We ran ωB97X-D3(BJ) on gaseous CF3 and found that its magnitude of the dipole moment is 0.29 D.